According to r2SCAN, polar orthorhombic (Pca21) Hf₀.₇₅Zr₀.₂₅O₂ with Ti on 3.12% of the cation sites (stress-free, one quasi-random Hf23Zr8TiO64 cell, single domain, axis 1 the long one and 3 along the polarization as counted from fluorite) (remark: not checked against measurements) has a piezoelectric coefficient e33 of -1.52 C m⁻², a piezoelectric coefficient e31 of -2.37 C m⁻², a piezoelectric coefficient e32 of -1.81 C m⁻², a piezoelectric coefficient e15 of -0.42 C m⁻² and a piezoelectric coefficient e24 of 0.64 C m⁻².
According to r2SCAN, Ga and Gd co-doped wurtzite AlN (4.17% and 4.17% of cation sites, respectively) (stress-free, one quasi-random Al44Ga2Gd2N48 cell, single domain) (remark: not checked against measurements) has a piezoelectric coefficient e33 of 1.45 C m⁻², a piezoelectric coefficient e31 of -0.57 C m⁻², a piezoelectric coefficient e15 of -0.33 C m⁻² and an effective piezoelectric stress coefficient e31,f of a clamped film of -1.01 C m⁻².